With DFT (r2SCAN), we obtain for vacancy-assisted diffusion of substitutional antimony on silicon sites in 4H-SiC (P63mc) (path: the lowest for long-range travel, charge -2) (remark: a rival form or path lies close; not checked against measurements) a migration volume (positive if pressure raises the barrier) of -2.1 Å³.
Calculations on Mn migration by the vacancy mechanism in C54 TiSi2 (Fddd) (path: the lowest for long-range travel along one line, on Ti's site, paired with a vacancy of Ti) with DFT (PBEsol) (remark: a rival form or path lies close; not checked against measurements) yield a migration volume (positive if pressure raises the barrier) of 8.7 Å³, a slope of the migration barrier with tensile biaxial strain in the (001) plane of -132 meV/% and a slope of the migration barrier with tensile strain under uniaxial stress along [100] of -63 meV/%.
Calculations on N migration by the vacancy mechanism in bixbyite In2O3 (Ia-3) (path: the lowest for long-range travel, on O's site, paired with a vacancy of O, charge +1) with DFT (r2SCAN) (remark: a rival form or path lies close; not checked against measurements) yield a migration volume (positive if pressure raises the barrier) of 4.2 Å³, a slope of the migration barrier with tensile biaxial strain in the (001) plane (minimum over orientations) of -103 meV/%, a slope of the migration barrier with tensile biaxial strain in the (001) plane (maximum over orientations) of -4 meV/%, a slope of the migration barrier with tensile strain under uniaxial stress along [110] (minimum over orientations) of -62 meV/% and a slope of the migration barrier with tensile strain under uniaxial stress along [110] (maximum over orientations) of 8 meV/%.
With DFT (PBEsol), we obtain for interstitial calcium (Ca_i) diffusion in Si (path: the lowest for long-range travel, charge +2) (remark: the same calculation in r2SCAN missed its lab check) a migration volume (positive if pressure raises the barrier) of 3.3 Å³, a slope of the migration barrier with tensile biaxial strain in the (001) plane of -23 meV/%, a slope of the migration barrier with tensile strain under uniaxial stress along [110] (minimum over orientations) of -68 meV/% and a slope of the migration barrier with tensile strain under uniaxial stress along [110] (maximum over orientations) of 47 meV/%.
With RPBE, we obtain for H migration by the interstitial mechanism in fcc Ir (Fm-3m) (path: the lowest for long-range travel) (remark: the same calculation in PBEsol missed its lab check) a migration volume (positive if pressure raises the barrier) of 1.2 Å³, a slope of the migration barrier with tensile biaxial strain in the (111) plane (minimum over orientations) of -88 meV/%, a slope of the migration barrier with tensile biaxial strain in the (111) plane (maximum over orientations) of -22 meV/% and a slope of the migration barrier with tensile strain under uniaxial stress along [100] of -11 meV/%.
With DFT (r2SCAN), we obtain for vacancy-assisted diffusion of substitutional fluorine on oxygen sites in alpha-quartz GeO2 (P3121) (path: the lowest for long-range travel, charge +1) (remark: a rival form or path lies close; not checked against measurements) a migration volume (positive if pressure raises the barrier) of -7.7 Å³, a slope of the migration barrier with tensile biaxial strain in the (001) plane of 14 meV/%, a slope of the migration barrier with tensile strain under uniaxial stress along [100] (minimum over orientations) of -13 meV/% and a slope of the migration barrier with tensile strain under uniaxial stress along [100] (maximum over orientations) of 30 meV/%.
With hybrid DFT (HSE06), we obtain for vacancy-assisted diffusion of substitutional fluorine on oxygen sites in zinc oxide ZnO (path: the lowest for long-range travel within one plane, charge +1) (remark: a rival form or path lies close; not checked against measurements) a migration volume (positive if pressure raises the barrier) of 11.7 Å³, a slope of the migration barrier with tensile biaxial strain in the (001) plane of -63 meV/%, a slope of the migration barrier with tensile strain under uniaxial stress along [100] (minimum over orientations) of -26 meV/% and a slope of the migration barrier with tensile strain under uniaxial stress along [100] (maximum over orientations) of -6 meV/%.
With DFT (r2SCAN), we obtain for vacancy-assisted diffusion of substitutional titanium on hafnium sites in baddeleyite-type HfO2 (path: the lowest for long-range travel along one line, charge -4) (remark: a rival form or path lies close; not checked against measurements) a migration volume (positive if pressure raises the barrier) of 1.7 Å³, a slope of the migration barrier with tensile biaxial strain in the (001) plane of -115 meV/% and a slope of the migration barrier with tensile strain under uniaxial stress along [100] of -16 meV/%.
With hybrid DFT (HSE06), we obtain for vacancy-assisted diffusion of substitutional germanium on aluminum sites in sapphire (Al2O3) (path: the lowest for long-range travel within one plane, charge -2) (remark: a rival form or path lies close; not checked against measurements) a migration volume (positive if pressure raises the barrier) of 1.9 Å³, a slope of the migration barrier with tensile biaxial strain in the (001) plane of 77 meV/%, a slope of the migration barrier with tensile strain under uniaxial stress along [100] (minimum over orientations) of -20 meV/% and a slope of the migration barrier with tensile strain under uniaxial stress along [100] (maximum over orientations) of 71 meV/%.
Calculations on vacancy-assisted diffusion of substitutional nitrogen on arsenic sites in CuAu-I ordered In0.5Ga0.5As (an ordered alloy, path: the lowest for long-range travel along one line, charge +1) with hybrid DFT (HSE06) (remark: a rival form or path lies close; not checked against measurements) yield a migration volume (positive if pressure raises the barrier) of 10.6 Å³, a slope of the migration barrier with tensile biaxial strain in the (001) plane of 59 meV/%, a slope of the migration barrier with tensile strain under uniaxial stress along [100] of the tetragonal cell (minimum over orientations) of -74 meV/% and a slope of the migration barrier with tensile strain under uniaxial stress along [100] of the tetragonal cell (maximum over orientations) of 131 meV/%.
With hybrid DFT (HSE06), we obtain for Ag migration by the interstitial mechanism in monoclinic ZrO2 (P21/c) (path: the lowest for long-range travel, charge +1) (remark: a rival form or path lies close; not checked against measurements) a migration volume (positive if pressure raises the barrier) of 5.8 Å³, a slope of the migration barrier with tensile biaxial strain in the (001) plane of -114 meV/% and a slope of the migration barrier with tensile strain under uniaxial stress along [100] of -28 meV/%.
Calculations on interstitial zinc (Zn_i) diffusion in aluminum nitride AlN (path: the lowest for long-range travel within one plane, charge +2) with DFT (PBEsol) (remark: a rival form or path lies close; not checked against measurements) yield a migration volume (positive if pressure raises the barrier) of 3.0 Å³, a slope of the migration barrier with tensile biaxial strain in the (001) plane of 53 meV/%, a slope of the migration barrier with tensile strain under uniaxial stress along [100] (minimum over orientations) of 16 meV/% and a slope of the migration barrier with tensile strain under uniaxial stress along [100] (maximum over orientations) of 23 meV/%.
Calculations on vacancy-assisted diffusion of substitutional rhenium on molybdenum sites in Mo (path: the lowest for long-range travel) with DFT (r2SCAN) (remark: a rival form or path lies close; the same calculation in PBEsol missed its lab check) yield a migration volume (positive if pressure raises the barrier) of 0.3 Å³, a slope of the migration barrier with tensile biaxial strain in the (110) plane (minimum over orientations) of -26 meV/%, a slope of the migration barrier with tensile biaxial strain in the (110) plane (maximum over orientations) of 16 meV/% and a slope of the migration barrier with tensile strain under uniaxial stress along [100] of -2 meV/%.
With hybrid DFT (HSE06), we obtain for interstitial silicon (Si_i) diffusion in gallium arsenide GaAs (path: the lowest for long-range travel, charge +2) (remark: the same calculation in r2SCAN missed its lab check) a migration volume (positive if pressure raises the barrier) of 3.8 Å³, a slope of the migration barrier with tensile biaxial strain in the (001) plane (minimum over orientations) of -37 meV/%, a slope of the migration barrier with tensile biaxial strain in the (001) plane (maximum over orientations) of 16 meV/%, a slope of the migration barrier with tensile strain under uniaxial stress along [110] (minimum over orientations) of -99 meV/% and a slope of the migration barrier with tensile strain under uniaxial stress along [110] (maximum over orientations) of 62 meV/%.
With DFT (PBEsol), we obtain for interstitial arsenic (As_i) diffusion in low quartz (SiO2) (path: the lowest for long-range travel along one line, charge -1) (remark: a rival form or path lies close; depends on the cell's size; not checked against measurements) a migration volume (positive if pressure raises the barrier) of 1.2 Å³, a slope of the migration barrier with tensile biaxial strain in the (001) plane of -41 meV/%, a slope of the migration barrier with tensile strain under uniaxial stress along [100] (minimum over orientations) of -102 meV/% and a slope of the migration barrier with tensile strain under uniaxial stress along [100] (maximum over orientations) of 28 meV/%.
With DFT (PBEsol), we obtain for interstitial oxygen (O_i) diffusion in Pt (path: the lowest for long-range travel) (remark: this method missed its lab check) a migration volume (positive if pressure raises the barrier) of 0.7 Å³, a slope of the migration barrier with tensile biaxial strain in the (111) plane (minimum over orientations) of -16 meV/%, a slope of the migration barrier with tensile biaxial strain in the (111) plane (maximum over orientations) of -4 meV/%, a slope of the migration barrier with tensile strain under uniaxial stress along [100] (minimum over orientations) of -31 meV/% and a slope of the migration barrier with tensile strain under uniaxial stress along [100] (maximum over orientations) of 55 meV/%.
Calculations on interstitial chlorine (Cl_i) diffusion in anatase TiO2 (I41/amd) (path: the lowest for long-range travel within one plane, charge +1) with hybrid DFT (HSE06) (remark: a rival form or path lies close; a loosely converged saddle; not checked against measurements) yield a migration volume (positive if pressure raises the barrier) of 4.0 Å³, a slope of the migration barrier with tensile biaxial strain in the (001) plane of 5 meV/%, a slope of the migration barrier with tensile strain under uniaxial stress along [100] (minimum over orientations) of -149 meV/% and a slope of the migration barrier with tensile strain under uniaxial stress along [100] (maximum over orientations) of 153 meV/%.
Calculations on W migration by the interstitial mechanism in BN (F-43m) (path: the lowest for long-range travel, charge +2) with DFT (PBEsol) (remark: a rival form or path lies close; not checked against measurements) yield a migration volume (positive if pressure raises the barrier) of -1.9 Å³, a slope of the migration barrier with tensile biaxial strain in the (001) plane (minimum over orientations) of 52 meV/%, a slope of the migration barrier with tensile biaxial strain in the (001) plane (maximum over orientations) of 80 meV/%, a slope of the migration barrier with tensile strain under uniaxial stress along [110] (minimum over orientations) of -6 meV/% and a slope of the migration barrier with tensile strain under uniaxial stress along [110] (maximum over orientations) of 86 meV/%.
Calculations on interstitial indium (In_i) diffusion in HfSiO4 (I41/amd) (path: the lowest for long-range travel along one line, charge +3) with DFT (r2SCAN) (remark: a rival form or path lies close; not checked against measurements) yield a migration volume (positive if pressure raises the barrier) of -0.3 Å³, a slope of the migration barrier with tensile biaxial strain in the (001) plane of -244 meV/% and a slope of the migration barrier with tensile strain under uniaxial stress along [100] of -116 meV/%.
With RPBE, we obtain for vacancy-assisted diffusion of substitutional tantalum on zirconium sites in cubic ZrN (path: the lowest for long-range travel) (remark: a rival form or path lies close; not checked against measurements) a migration volume (positive if pressure raises the barrier) of 10.0 Å³, a slope of the migration barrier with tensile biaxial strain in the (001) plane (minimum over orientations) of -342 meV/%, a slope of the migration barrier with tensile biaxial strain in the (001) plane (maximum over orientations) of -175 meV/%, a slope of the migration barrier with tensile strain under uniaxial stress along [100] (minimum over orientations) of -141 meV/% and a slope of the migration barrier with tensile strain under uniaxial stress along [100] (maximum over orientations) of -3 meV/%.
With hybrid DFT (HSE06), we obtain for interstitial aluminum (Al_i) diffusion in diamond (C) (path: the lowest for long-range travel, charge +3) (remark: the same calculation in r2SCAN missed its lab check) a migration volume (positive if pressure raises the barrier) of 1.5 Å³, a slope of the migration barrier with tensile biaxial strain in the (001) plane of -76 meV/%, a slope of the migration barrier with tensile strain under uniaxial stress along [110] (minimum over orientations) of -158 meV/% and a slope of the migration barrier with tensile strain under uniaxial stress along [110] (maximum over orientations) of 83 meV/%.
With DFT (PBEsol), we obtain for W migration by the vacancy mechanism in rock-salt TiN (Fm-3m) (path: the lowest for long-range travel, on Ti's site, paired with a vacancy of Ti) (remark: a rival form or path lies close; not checked against measurements) a migration volume (positive if pressure raises the barrier) of 7.1 Å³, a slope of the migration barrier with tensile biaxial strain in the (001) plane (minimum over orientations) of -404 meV/%, a slope of the migration barrier with tensile biaxial strain in the (001) plane (maximum over orientations) of -116 meV/%, a slope of the migration barrier with tensile strain under uniaxial stress along [100] (minimum over orientations) of -168 meV/% and a slope of the migration barrier with tensile strain under uniaxial stress along [100] (maximum over orientations) of 71 meV/%.
With DFT (r2SCAN), we obtain for interstitial copper (Cu_i) diffusion in ordered Hf0.5Zr0.5O2 (Pc) (an ordered alloy, path: the lowest for long-range travel along one line, charge +2) (remark: a rival form or path lies close; not checked against measurements) a migration volume (positive if pressure raises the barrier) of 2.6 Å³.
Calculations on interstitial hydrogen (H_i) diffusion in indium gallium zinc oxide InGaZnO4 (P2/m) (with its cations ordered, path: the lowest for long-range travel along one line, charge +1) with DFT (PBEsol) (remark: a rival form or path lies close; not checked against measurements) yield a migration volume (positive if pressure raises the barrier) of -0.4 Å³, a slope of the migration barrier with tensile biaxial strain in the (001) plane of 38 meV/% and a slope of the migration barrier with tensile strain under uniaxial stress along [100] of 20 meV/%.
Calculations on interstitial sulfur (S_i) diffusion in beta-Si3N4 (path: the lowest for long-range travel along one line, charge -2) with hybrid DFT (HSE06) (remark: a rival form or path lies close; not checked against measurements) yield a migration volume (positive if pressure raises the barrier) of -0.1 Å³, a slope of the migration barrier with tensile biaxial strain in the (001) plane of -5 meV/%, a slope of the migration barrier with tensile strain under uniaxial stress along [100] (minimum over orientations) of -37 meV/% and a slope of the migration barrier with tensile strain under uniaxial stress along [100] (maximum over orientations) of 30 meV/%.
With hybrid DFT (HSE06), we obtain for vacancy-assisted diffusion of substitutional sodium on magnesium sites in magnesium oxide MgO (path: the lowest for long-range travel, charge -3) (remark: the pair may not be bound; a rival form or path lies close; not checked against measurements) a migration volume (positive if pressure raises the barrier) of 3.8 Å³, a slope of the migration barrier with tensile biaxial strain in the (001) plane (minimum over orientations) of -148 meV/%, a slope of the migration barrier with tensile biaxial strain in the (001) plane (maximum over orientations) of -6 meV/%, a slope of the migration barrier with tensile strain under uniaxial stress along [110] (minimum over orientations) of -163 meV/% and a slope of the migration barrier with tensile strain under uniaxial stress along [110] (maximum over orientations) of 22 meV/%.
Calculations on C migration by the interstitial mechanism in rutile SnO2 (P42/mnm) (path: the lowest for long-range travel along one line, charge +4) with DFT (r2SCAN) (remark: a rival form or path lies close; not checked against measurements) yield a migration volume (positive if pressure raises the barrier) of -2.3 Å³, a slope of the migration barrier with tensile biaxial strain in the (001) plane of 191 meV/%, a slope of the migration barrier with tensile strain under uniaxial stress along [100] (minimum over orientations) of 26 meV/% and a slope of the migration barrier with tensile strain under uniaxial stress along [100] (maximum over orientations) of 50 meV/%.
With DFT (r2SCAN), we obtain for Co migration by the vacancy mechanism in Cu (Fm-3m) (path: the lowest for long-range travel, on Cu's site, paired with a vacancy of Cu) (remark: a rival form or path lies close; the same calculation in PBEsol missed its lab check) a migration volume (positive if pressure raises the barrier) of 1.7 Å³, a slope of the migration barrier with tensile biaxial strain in the (111) plane (minimum over orientations) of -27 meV/%, a slope of the migration barrier with tensile biaxial strain in the (111) plane (maximum over orientations) of -17 meV/%, a slope of the migration barrier with tensile strain under uniaxial stress along [100] (minimum over orientations) of -62 meV/% and a slope of the migration barrier with tensile strain under uniaxial stress along [100] (maximum over orientations) of 27 meV/%.
Calculations on vacancy-assisted diffusion of substitutional fluorine on nitrogen sites in WC-type TaN (path: the lowest for long-range travel within one plane) with DFT (r2SCAN) (remark: a rival form or path lies close; a doubtful electronic state; not checked against measurements) yield a migration volume (positive if pressure raises the barrier) of 2.9 Å³, a slope of the migration barrier with tensile biaxial strain in the (001) plane of -46 meV/%, a slope of the migration barrier with tensile strain under uniaxial stress along [100] (minimum over orientations) of -41 meV/% and a slope of the migration barrier with tensile strain under uniaxial stress along [100] (maximum over orientations) of 33 meV/%.
Calculations on interstitial chromium (Cr_i) diffusion in zinc-blende Si0.5Ge0.5 (an ordered alloy, path: the lowest for long-range travel, charge +1) with hybrid DFT (HSE06) (remark: a rival form or path lies close; not checked against measurements) yield a migration volume (positive if pressure raises the barrier) of 5.0 Å³, a slope of the migration barrier with tensile biaxial strain in the (001) plane of -35 meV/%, a slope of the migration barrier with tensile strain under uniaxial stress along [110] (minimum over orientations) of -32 meV/% and a slope of the migration barrier with tensile strain under uniaxial stress along [110] (maximum over orientations) of -2 meV/%.
With DFT (PBEsol), we obtain for Mn migration by the interstitial mechanism in β-Ga2O3 (C2/m) (path: the lowest for long-range travel along one line, charge +2) (remark: a rival form or path lies close; not checked against measurements) a migration volume (positive if pressure raises the barrier) of -3.4 Å³.
Calculations on H migration by the interstitial mechanism in CaF2 (Fm-3m) (path: the lowest for long-range travel, charge -1) with DFT (r2SCAN) (remark: a rival form or path lies close; not checked against measurements) yield a migration volume (positive if pressure raises the barrier) of 4.4 Å³, a slope of the migration barrier with tensile biaxial strain in the (001) plane (minimum over orientations) of -61 meV/%, a slope of the migration barrier with tensile biaxial strain in the (001) plane (maximum over orientations) of -22 meV/%, a slope of the migration barrier with tensile strain under uniaxial stress along [110] (minimum over orientations) of -24 meV/% and a slope of the migration barrier with tensile strain under uniaxial stress along [110] (maximum over orientations) of -1 meV/%.